Simulation summary

crystal & space group & case & theory & remark & result \\
\hline
rock-salt LaS & Fm-3m & at 1 GPa & PBEsol+SOC & - & DOS near E$_F$ (about ±0.2 eV) 0.581 states/eV per atom; mean carrier speed at the Fermi energy 6.830 10⁵ m/s \\
TaRuN$_2$ & P3m1 & keeping the TaNbN$_2$ lattice & PBE & - & average nearest-neighbour interatomic distance 2.020 angstrom; avg. NN distance at the Ru site (4 neighbors) 2.027 angstrom \\
SnPbSTe & R3m & - & HSE06@PBE & - & computed band gap 0.4 eV \\
demicheleite-(Br) (BiSBr) & Pnma & uniaxial [010] strain of +1.5% & r2SCAN+D3(BJ) & - & m$_h$* (harmonic average over directions) 0.813 m_e; strain energy 0.963 meV/atom; uniaxial stress (+ tensile, − compressive) 0.766 GPa \\
PbHfCl$_6$ & Pmma & - & vdW-DF-cx & doubtful: it includes the strain energy of another functional's geometry & formation energy from the elements -1.4 eV atom⁻¹ \\
Hf$_2$Si$_3$C$_4$Ge & R3m & - & LDA & - & formation energy from the elements -0.1 eV atom⁻¹ \\
Mg$_4$S$_2$SeTe & R3m & - & PBEsol & - & CBM effective mass 0.21 m_e \\
NaBe3CoF9 & Cc & - & PBE+U & - & net spin moment 0.2 μB/atom \\